Calculated properties

Within hybrid DFT (HSE06), Ga4As2O9 (Pmc21, orthorhombic) is found to have a calculated lowest direct bandgap of 4.46 eV and a calculated band gap in the presence of spin-orbit coupling of 4.45 eV.
PdSn2 intermetallic (Fm-3m, cubic) was studied in DFT (PBEsol), where its crystal density equals 8.53 g/cc, its signed distance to the hull of all other phases (positive above) equals 13 meV per atom and its density of states at the Fermi energy equals 0.38 per eV per atom.
Within DFT (r2SCAN), Al17Lu4Gd8Si3O45N3 (P1, triclinic) is found to have an E_form of -3.37 eV/atom.
ordered Sn0.5Ge0.5O2 (Pbcn, orthorhombic) (gap: HSE06, wavelength: 589, thickness: 500) was studied in DFT (r2SCAN), where its calculated Kane energy parameter of the lowest vertical band-to-band transition equals 1.80 eV.
magnesium gallium aluminum telluride (MgGaAlTe4) (I-4, tetragonal) was studied in DFT (r2SCAN), where its E_form equals -0.66 eV/atom.
Within DFT (r2SCAN), L12 Ni3Ti is found to have a crystal density of 8.16 g/cc, a signed distance to the hull of all other phases (positive above) of 17 meV per atom, a cohesive energy (E_coh) of 5.11 eV/atom and a density of states at the Fermi energy of 0.18 per eV per atom.
Within hybrid DFT (HSE06), Ba5PtSe4 (I4/m) is found to have a calculated lowest direct bandgap of 3.10 eV and a calculated band gap in the presence of spin-orbit coupling of 2.86 eV.
copper indium diselenide (C2/c, monoclinic) was studied in r2SCAN+rVV10, with faces that a learned potential relaxed and DFT didn't, where its E_f (5 nm NP, from slabs relaxed by MLIP, not DFT) equals -0.382 eV/atom.
Within DFT (r2SCAN), Eu4CaC3P2 (Pnma, orthorhombic) is found to have a net magnetic moment μ of 2.80 μB/atom.
The (001) face of TiV4Ag intermetallic (P4/nmm, tetragonal) was studied in DFT (r2SCAN), where its electron work function equals 3.94 eV.
Pr2IrAg (P21/m) was studied in DFT (r2SCAN), where its crystal density equals 9.36 g/cc, its signed distance to the hull of all other phases (positive above) equals -25 meV per atom and its density of states at the Fermi energy equals 0.61 per eV per atom.
Experimentally, Zr3Al3C5 (P63/mmc) has a density of 5.02 g/cm³ (ceramic). zirconium aluminum carbide (Zr3Al3C5) (P63/mmc, hexagonal) was studied in DFT (r2SCAN), where its crystal density equals 5.13 g/cc, its signed distance to the hull of all other phases (positive above) equals -3 meV per atom, its cohesive energy (E_coh) equals 6.68 eV/atom and its density of states at the Fermi energy equals 0.08 per eV per atom.
Within DFT (r2SCAN), Lu7TlGe4O20 (P-1, triclinic) is found to have a calculated E_gap of 2.53 eV.
Within band alignment in G0W0 (on r2SCAN's bands), the (0001) face of Nb4Li5SbF30 (P3, trigonal) is found to have an ionization energy (G0W0) of 13.14 eV and an E_vac − E_CBM (G_0W_0) of 3.29 eV.
Within r2SCAN+U, with Gd³⁺ and U = 5 eV, lithium gadolinium uranium nitride (Li6Gd2UN6) (P-31m, trigonal) (U: 5, valence: 3) (remark: with that U on Gd alone) is found to have a top of the occupied 4f states (r2SCAN+U) of -5.9 eV and a position of the lowest unoccupied 4f level (r2SCAN+U) of 5.7 eV.
Al2GaScCa4O10 (P21/c, monoclinic) was studied in DFT (PBEsol), where its cell volume per atom equals 12.2 A^3/atom.
The (10-11) face of titanium tungsten carbide (TiW3C4) (R3m, rhombohedral) was studied in DFT (r2SCAN), where its surface formation energy equals 3.60 J m-2.
H in an interstitial position in Sn3O2I2 (Pnma, orthorhombic) was studied in r2SCAN+rVV10, against HSE06's band edges, where its donor level below the CBM equals 0.77 eV, its acceptor CTL w.r.t. VBM equals 1.25 eV, its trap depth of the deepest defect level, relative to the nearest band edge equals 0.77 eV and its E_f(H_i⁺, E_F = E_VBM) equals 0.27 eV.
thorium zirconium carbide (Th6Zr21C26) (Fm-3m, cubic) was studied in DFT (PBEsol), where its net magnetic moment μ equals 0.00 μB/atom.
sodium calcium antimonide (NaCaSb) (F-43m, cubic) was studied in r2SCAN+rVV10, where its B_0 equals 31 GPa.
Within DFT (r2SCAN), the (110) face of titanium ruthenium boride (Ti3Ru5B2) (P4/mbm, tetragonal) is found to have an electron work function of 3.80 eV.
Within hybrid DFT (HSE06), Pd3As (I-4) (element: H) is found to have a mean binding energy of hydrogen atoms in the host's interstices of 0.27 eV, a ΔV/V_0 on H insertion of 1.3 % and a calculated band gap after filling with hydrogen of 0.00 eV.
Within r2SCAN+rVV10, Cd6ZnS7HCl (Cm, monoclinic) is found to have a crystal density of 4.35 g/cc, a signed distance to the hull of all other phases (positive above) of 64 meV per atom and a cohesive energy (E_coh) of 2.93 eV/atom.
Pd6Au3In intermetallic (R-3m, rhombohedral) was studied in DFT (r2SCAN), where its B_0 equals 167 GPa.
Within r2SCAN+rVV10, MgCdGeTe4 (I-4) is found to have a net magnetic moment μ of 0.00 μB/atom.
Within hybrid DFT (HSE06), Li2Ca2SiTe (Pmc21) is found to have a calculated E_gap of 0.58 eV.
Within hybrid DFT (HSE06), AlVSiO5 (Pnma) is found to have a calculated E_gap of 3.26 eV.
Within G0W0@r2SCAN, PbSb2O6-type strontium metaantimonate (start: r²SCAN) is found to have a smallest direct quasiparticle gap from G0W0 on top of r2SCAN of 5.95 eV and an E_g,dir − E_g (G0W0 on r2SCAN) of 0.27 eV.
Within r2SCAN+U, nickel tin oxide (Ni5SnO8) (Cmmm, orthorhombic) is found to have a net magnetic moment μ of 0.00 μB/atom.
Au in an interstitial position in chopinite trimagnesium phosphate was studied in the study of a defect (r2SCAN, against HSE06's band edges), where its defect formation energy for a midgap Fermi level, minimized over the allowed atomic chemical potentials equals 3.90 eV and its formation energy of interstitial Au at mid-gap, referenced to elemental Au equals 3.90 eV.
Experimentally, SnS (Pnma) has a density of 5.22 g/cm³ (orthorhombic, 298 K) and a cohesive energy of 682 kJ/mol (heats of formation). orthorhombic tin(II) sulfide (Pnma, orthorhombic) was studied in r2SCAN+rVV10, where its crystal density equals 5.10 g/cc, its signed distance to the hull of all other phases (positive above) equals -87 meV per atom and its cohesive energy (E_coh) equals 3.79 eV/atom.
Bi2Al31Sb15As16 (P1, triclinic) was studied in r2SCAN with spin-orbit coupling, where its r2SCAN spin splitting at the valence band maximum equals 26 meV, its r2SCAN k-linear spin-splitting coefficient at the VBM equals 0.30 eV Å, its Rashba character of the spin texture around the valence band maximum in r²SCAN equals 45 %, its r²SCAN VB-edge uniaxial spin fraction equals 87 % and its overall single-axis fraction of the VBM spin texture (r2SCAN) equals 86 %.